1. CaZn2As2 in P-3m1: r2SCAN+rVV10 largest principal effective mass of holes 0.56 m0, splitting between the top two valence bands at the VBM 0.00 eV, minimum energy separation to the next conduction band for states near the CBM 0.68 eV, smallest separation ΔE$_{min}$ to the next band for near-edge hole states 0.00 eV, mean effective mass m* of the heavier charge carrier 0.33 m0, contrast between the preferred directions of electrons and holes 4.9
2. monoclinic ClINbS$_{2}$ in Cm, #8: r2SCAN+rVV10 (remark: or more) largest principal effective mass of holes 50 m0
3. orthorhombic InMgPS in Pmn2$_{1}$, #31: a calculation of effective masses (r2SCAN on HSE06's structure, without spin-orbit coupling) (remark: or more) largest principal effective mass of holes 50 m0
4. LiHf2N3 in Cmce: DFT-r2SCAN largest principal effective mass of holes 2.016 m0, splitting between the top two valence bands at the VBM 0.15 eV
5. hexagonal Al$_{2}$P$_{2}$Sr in P6$_{3}$/mmc, #194: r2SCAN+rVV10 largest principal effective mass of holes 0.58 m0, splitting between the top two valence bands at the VBM 1.58 eV, minimum energy separation to the next conduction band for states near the CBM 0.00 eV, smallest separation ΔE$_{min}$ to the next band for near-edge hole states 1.39 eV, mean effective mass m* of the heavier charge carrier 0.38 m0, contrast between the preferred directions of electrons and holes 51.7
6. ThCr2Si2-type BaCu$_{2}$S$_{2}$: r2SCAN+rVV10 largest principal effective mass of holes 3.52 m0, splitting between the top two valence bands at the VBM 0.00 eV, minimum energy separation to the next conduction band for states near the CBM 1.31 eV, smallest separation ΔE$_{min}$ to the next band for near-edge hole states 0.00 eV, abs(E$_{c}$↑ − E$_{c}$↓) 0.00 eV, splitting between the spin-up and spin-down valence band maxima 0.00 eV
7. orthorhombic CrNa$_{2}$Se$_{2}$ in Ibam, #72: r2SCAN+rVV10 largest principal effective mass of holes 6.98 m0, splitting between the top two valence bands at the VBM 0.05 eV, minimum energy separation to the next conduction band for states near the CBM 0.03 eV, smallest separation ΔE$_{min}$ to the next band for near-edge hole states 0.00 eV
8. monoclinic LaLi$_{2}$N$_{3}$Si in C2/m, #12: DFT-r2SCAN largest principal effective mass of holes 2.79 m0, splitting between the top two valence bands at the VBM 0.68 eV, minimum energy separation to the next conduction band for states near the CBM 0.42 eV, smallest separation ΔE$_{min}$ to the next band for near-edge hole states 0.59 eV, abs(E$_{c}$↑ − E$_{c}$↓) 0.00 eV, splitting between the spin-up and spin-down valence band maxima 0.00 eV
9. orthorhombic N$_{3}$NaTi$_{2}$ in Cmcm, #63: DFT-r2SCAN largest principal effective mass of holes 8.47 m0, splitting between the top two valence bands at the VBM 0.66 eV, minimum energy separation to the next conduction band for states near the CBM 1.46 eV, smallest separation ΔE$_{min}$ to the next band for near-edge hole states 0.56 eV, mean effective mass m* of the heavier charge carrier 0.20 m0
10. orthorhombic ClSeTl$_{3}$ in Cmcm, #63: r2SCAN+rVV10 largest principal effective mass of holes 0.67 m0, splitting between the top two valence bands at the VBM 0.59 eV, minimum energy separation to the next conduction band for states near the CBM 0.88 eV, smallest separation ΔE$_{min}$ to the next band for near-edge hole states 0.47 eV, mean effective mass m* of the heavier charge carrier 0.32 m0
11. trigonal AlSiTe$_{3}$ in P$\bar{3}$1m, #162: DFT-r2SCAN largest principal effective mass of holes 1.34 m0, splitting between the top two valence bands at the VBM 0.14 eV, minimum energy separation to the next conduction band for states near the CBM 0.00 eV, smallest separation ΔE$_{min}$ to the next band for near-edge hole states 0.00 eV, electron effective mass averaged in the layer plane from r2SCAN 0.40 m0
12. cubic strontium gallium tantalate (Sr$_{2}$GaTaO$_{6}$) in Fm$\bar{3}$m, #225: DFT-r2SCAN largest principal effective mass of holes 1.88 m0, splitting between the top two valence bands at the VBM 0.00 eV, minimum energy separation to the next conduction band for states near the CBM 0.00 eV, smallest separation ΔE$_{min}$ to the next band for near-edge hole states 0.00 eV, abs(E$_{c}$↑ − E$_{c}$↓) 0.00 eV, splitting between the spin-up and spin-down valence band maxima 0.00 eV
13. HgAs2O6 in P63/mcm: DFT-r2SCAN largest principal effective mass of holes 19.83 m0, splitting between the top two valence bands at the VBM 0.00 eV, minimum energy separation to the next conduction band for states near the CBM 2.34 eV, smallest separation ΔE$_{min}$ to the next band for near-edge hole states 0.00 eV, abs(E$_{c}$↑ − E$_{c}$↓) 0.00 eV, splitting between the spin-up and spin-down valence band maxima 0.00 eV
14. trigonal Al$_{2}$O$_{7}$Pb$_{4}$ in P$\bar{3}$m1, #164: DFT-r2SCAN largest principal effective mass of holes 4.09 m0, splitting between the top two valence bands at the VBM 0.37 eV, minimum energy separation to the next conduction band for states near the CBM 1.50 eV, smallest separation ΔE$_{min}$ to the next band for near-edge hole states 0.28 eV, abs(E$_{c}$↑ − E$_{c}$↓) 0.00 eV, splitting between the spin-up and spin-down valence band maxima 0.00 eV
15. monoclinic S$_{3}$Sn$_{2}$Tl$_{2}$ in C2/c, #15: DFT-r2SCAN largest principal effective mass of holes 6.12 m0, DOS effective mass m$_{d}$* for holes 1.77 m0, splitting between the top two valence bands at the VBM 0.57 eV, smallest separation ΔE$_{min}$ to the next band for near-edge hole states 0.00 eV, highest conduction- or valence-band effective mass m* in any direction 6.12 m0
16. Ruddlesden–Popper K$_{2}$O$_{7}$SrTa$_{2}$: a calculation of effective masses (r2SCAN on HSE06's structure, without spin-orbit coupling) largest principal effective mass of holes 43.86 m0, splitting between the top two valence bands at the VBM 0.04 eV, minimum energy separation to the next conduction band for states near the CBM 0.10 eV, smallest separation ΔE$_{min}$ to the next band for near-edge hole states 0.00 eV
17. tetragonal Li$_{2}$O$_{7}$SrTa$_{2}$ in I4/mmm, #139: a calculation of effective masses (r2SCAN on HSE06's structure, without spin-orbit coupling) largest principal effective mass of holes 4.45 m0, splitting between the top two valence bands at the VBM 0.12 eV, minimum energy separation to the next conduction band for states near the CBM 0.10 eV, smallest separation ΔE$_{min}$ to the next band for near-edge hole states 0.00 eV
18. PtGeSe in Pca21: r2SCAN+rVV10 largest principal effective mass of holes 0.59 m0, splitting between the top two valence bands at the VBM 0.63 eV, minimum energy separation to the next conduction band for states near the CBM 0.29 eV, smallest separation ΔE$_{min}$ to the next band for near-edge hole states 0.23 eV, abs(E$_{c}$↑ − E$_{c}$↓) 0.00 eV, splitting between the spin-up and spin-down valence band maxima 0.00 eV
19. SnI2 in C2/m: DFT-r2SCAN largest principal effective mass of holes 2.10 m0, splitting between the top two valence bands at the VBM 0.24 eV, minimum energy separation to the next conduction band for states near the CBM 0.53 eV, smallest separation ΔE$_{min}$ to the next band for near-edge hole states 0.10 eV, electron effective mass averaged in the layer plane from r2SCAN 0.23 m0
20. trigonal lithium zirconium nitride (Li$_{2}$ZrN$_{2}$) in P$\bar{3}$m1, #164: DFT-r2SCAN largest principal effective mass of holes 3.07 m0, splitting between the top two valence bands at the VBM 0.00 eV, minimum energy separation to the next conduction band for states near the CBM 2.60 eV, smallest separation ΔE$_{min}$ to the next band for near-edge hole states 0.00 eV
21. MnBr3 in P31: r2SCAN+rVV10 largest principal effective mass of holes 1.82 m0, splitting between the top two valence bands at the VBM 0.38 eV, minimum energy separation to the next conduction band for states near the CBM 0.03 eV, smallest separation ΔE$_{min}$ to the next band for near-edge hole states 0.06 eV
22. orthorhombic Pt$_{3}$Rb$_{2}$Te$_{4}$ in Fmmm, #69: r2SCAN+rVV10 largest principal effective mass of holes 3.19 m0, splitting between the top two valence bands at the VBM 0.67 eV, minimum energy separation to the next conduction band for states near the CBM 0.83 eV, smallest separation ΔE$_{min}$ to the next band for near-edge hole states 0.42 eV, mean effective mass m* of the heavier charge carrier 0.53 m0
23. CaMg2Sb2 in P-3m1: r2SCAN+rVV10 largest principal effective mass of holes 0.75 m0, splitting between the top two valence bands at the VBM 0.16 eV, minimum energy separation to the next conduction band for states near the CBM 1.10 eV, smallest separation ΔE$_{min}$ to the next band for near-edge hole states 0.09 eV, mean effective mass m* of the heavier charge carrier 0.33 m0, contrast between the preferred directions of electrons and holes 26.6
24. monoclinic Ge$_{3}$PbS$_{4}$ in Pm, #6: DFT-r2SCAN largest principal effective mass of holes 3.78 m0, splitting between the top two valence bands at the VBM 0.55 eV, minimum energy separation to the next conduction band for states near the CBM 0.54 eV, smallest separation ΔE$_{min}$ to the next band for near-edge hole states 0.33 eV, abs(E$_{c}$↑ − E$_{c}$↓) 0.00 eV, splitting between the spin-up and spin-down valence band maxima 0.00 eV